First-principles data

formula & symmetry & case & method & remark & result \\
\hline
SrSi4O9 & C2 & - & PBEsol & doubtful & harmonic mean of the directional hole effective masses 2.200 m_0 \\
MgAg2SiTe4 & I-4, #82 & - & PBEsol & - & harmonic mean of the directional hole effective masses 0.247 m_0 \\
HfLiNaTeO6 & R3, #146 & - & PBEsol & doubtful & harmonic mean of the directional hole effective masses 4.322 m_0 \\
Li2O & Pnma & -0.75% uniaxial strain along [001] & r2SCAN-L & - & harmonic mean of the directional hole effective masses 1.611 m_0 \\
K2GeBr3Cl2I & Cm, #8 & - & HSE06 & doubtful & harmonic mean of the directional hole effective masses 1.711 m_0 \\
C2H4O2SSe & Pc, #7 & 3 GPa & LDA & - & harmonic mean of the directional hole effective masses 1.231 m_0 \\
CsSe3 & P-1 & +1.6% uniaxial strain along [001] & PBEsol & - & harmonic mean of the directional hole effective masses 1.839 m_0 \\
wolframite-type TaGaO4 & P2/c, #13 & - & PBEsol & doubtful & harmonic mean of the directional hole effective masses 2.071 m_0 \\
Cs3H2F & Immm & - & PBEsol & - & harmonic mean of the directional hole effective masses 1.026 m_0; median optical excitation energy 8.311 eV; total-energy difference E − E_Cmcm -0.40 meV/atom; VRH shear modulus G 8.65 GPa; polycrystalline Young's modulus (Hill) 21.53 GPa \\
C9H5N & P-1, #2 & (001) biaxial strain, ε = -0.75% & rVV10 & - & harmonic mean of the directional hole effective masses 3.353 m_0; E(ε) − E(0) 0.077 meV/atom; average in-plane stress (tensile positive) -0.163 GPa \\
CsAlTe2 & C2/c & - & TASK & - & harmonic mean of the directional hole effective masses 1.161 m_0 \\
C7H6N4Se & P-1, #2 & - & optB88-vdW & doubtful & harmonic mean of the directional hole effective masses 2.287 m_0 \\
PbCaLi2Cl6 & R3, #146 & under uniaxial strain of +3% in the [0001] direction, other dimensions fixed & r2SCAN & doubtful & harmonic mean of the directional hole effective masses 2.689 m_0 \\
CBr2Se4 & Pna21, #33 & -0.75% [010] uniaxial strain & rVV10 & doubtful: it relaxed to a cell whose proportions differ from the given one's by over 8% & harmonic mean of the directional hole effective masses 3.615 m_0; E(ε) − E(0) 0.080 meV/atom; tension-positive uniaxial stress -0.115 GPa \\
SnSrNa2Se4 & I-42m, #121 & - & WC & - & harmonic mean of the directional hole effective masses 0.925 m_0 \\
Al2Cd2S2Se3 & P-3m1, #164 & keeping the Mg2Al2S2Se3 lattice & r2SCAN+D3(BJ) & - & harmonic mean of the directional hole effective masses 0.476 m_0 \\
ordered MgSn0.5Si0.5N2 & I-42m, #121 & 1.5 GPa & PBEsol & - & harmonic mean of the directional hole effective masses 1.437 m_0 \\
SnSrCs2GeTe4 & Cm, #8 & keeping the Cs2SrSnGeSe4 lattice & mBJ & - & harmonic mean of the directional hole effective masses 0.500 m_0 \\
Al5N3As2 & C2, #5 & - & PBEsol & doubtful & harmonic mean of the directional hole effective masses 1.098 m_0 \\
Ca2PbCl6 & P-31m & - & r2SCAN+D3(BJ) & - & harmonic mean of the directional hole effective masses 1.299 m_0; VRH shear modulus G 9.14 GPa; polycrystalline Young's modulus (Hill) 23.45 GPa; elastic stiffness coefficient c11 47.82 GPa; elastic stiffness coefficient c12 14.11 GPa \\
C14H8S2 & P21/c, #14 & 8 GPa & rVV10 & doubtful: the cell isn't fully relaxed & harmonic mean of the directional hole effective masses 1.222 m_0 \\
Lu2CCl2 & P-3m1 & on the lattice of Sc2CCl2 & PBEsol+U+SOC & doubtful: the result may have an error that comes from the set-up or the analysis & harmonic mean of the directional hole effective masses 1.173 m_0 \\
Al5B2P2As5 & R3m, #160 & - & SCAN & - & harmonic mean of the directional hole effective masses 0.322 m_0 \\
Bi2Mg3S2Cl8 & C2/m, #12 & - & r2SCAN+D4 & - & harmonic mean of the directional hole effective masses 2.541 m_0 \\
LuAuSnS3 & Cmcm & - & r2SCAN & - & harmonic mean of the directional hole effective masses 0.357 m_0 \\
TaBiPb2O6 & C2/m, #12 & -3% biaxial strain parallel to (100), zero out-of-plane strain & rev-vdW-DF2 & - & harmonic mean of the directional hole effective masses 0.494 m_0; E(ε) − E(0) 27.45 meV/atom; average in-plane stress (tensile positive) -10.47 GPa \\
Sn3CdO4 & I4mm, #107 & - & LDA & - & harmonic mean of the directional hole effective masses 0.618 m_0 \\
C28H12F4N4O2S2 & P-1, #2 & 3 GPa & PBEsol+D3 & doubtful: the gap is so narrow that the bands may be inverted & harmonic mean of the directional hole effective masses 1.138 m_0 \\
In2Ba2O5 & Ima2, #46 & (001) biaxial strain, ε = -1% & r2SCAN & doubtful & harmonic mean of the directional hole effective masses 0.714 m_0 \\
Ni2PbBr6 & P-31m, #162 & - & rVV10 & - & harmonic mean of the directional hole effective masses 1.504 m_0; VRH shear modulus G 6.98 GPa; polycrystalline Young's modulus (Hill) 19.07 GPa; elastic stiffness coefficient c11 57.46 GPa; elastic stiffness coefficient c12 23.10 GPa; elastic stiffness coefficient c13 10.56 GPa \\
Y3ScBi4O12 & Pm & - & mTASK & - & harmonic mean of the directional hole effective masses 1.421 m_0 \\
ordered Ta0.5Nb0.5N & Imm2, #44 & (001) biaxial strain, ε = -2% & WC & doubtful: the gap is so narrow that the bands may be inverted & harmonic mean of the directional hole effective masses 0.759 m_0 \\